[SevenNet-l3i5 (machine-learned potential)] Au6In5 (C2/m), -4.5% uniaxial deformation along [100], cell otherwise fixed (remark: doubtful: it relaxed to a cell whose proportions differ from the given one's by over 8%): energy relative to the unstrained cell = 14.72 meV/atom, uniaxial stress, positive in tension = -5.013 GPa
[r²SCAN] SnGeSi4N8 (Pm): electron effective mass = 0.44 electron masses
[B3PW91] NaCaSbCl6 (P312): calculated smallest direct gap = 4.655 eV
[DFT-LDA] Na2HF (P4/mmm): formation energy = -1.7 eV per atom
[HSE] MgSnBr6 (P312): calculated band gap = 1.7 eV
[vdW-DF2] Sr2Sc2O5 (P4/mmm): calculated band gap = 2.0 eV
[r²SCAN] CsCoS2 (R3m), constrained to the CsIrS2 lattice: electron effective mass = 0.67 electron masses
[PBEsol+DMFT] Mn5Ir (Cmmm): calculated band gap = 0.0 eV
[PBEsol+DMFT] Fe4MnCoPt4Ni2 (P4mm): largest lasting moment of a d shell in the paramagnet = 3.502 μB, largest instantaneous moment of a d shell = 3.671 μB
[r²SCAN] Mg8SeTe7 (Pmm2), +4.5% uniaxial strain along [010], other dimensions held: hole mass (harmonic mean over directions) = 0.506 m_e, energy relative to the unstrained cell = 12.13 meV/atom, uniaxial stress, positive in tension = 2.563 GPa
[AM05] Ti6PtIn (Pm-3), at 1.5 GPa: volume = 16 Å³ per atom
[GFN1-xTB (tight binding)] Si3GeSn2 (P3m1), biaxially strained by -2% in the (0001) plane: volume = 25 Å³ per atom
[HSE] BaCdO2 (P3121): calculated band gap = 3.0 eV
[MACE-MPA-0 (machine-learned potential)] ZrPd3Ge2Si2 (Pm) (remark: doubtful: it relaxed to a cell whose proportions differ from the given one's by over 8%): formation energy = -0.4 eV per atom
[HISS] CrCoFe6Pt2Ni6 (Cm): density of states within about 0.4 eV of the Fermi level = 0.228 states/eV per atom, spin polarisation near the Fermi level = -4.87 %, largest spin moment on one atom = 3.281 μB
[r²SCAN] Ti3Co3NiPtAl2 (Cm), -1.2% [010] uniaxial strain: volume = 13 Å³ per atom